Simulation summary

| Formula | Space group | Case | Method | Result |
|---|---|---|---|---|
| HfAlS2 | R-3m | lattice parameters set to HfInS2 values | DFT-PBEsol | bulk modulus B0 17 GPa |
| HfZr4N5 | I4/mmm | - | EV93 | calculated band-gap energy 0.00 eV |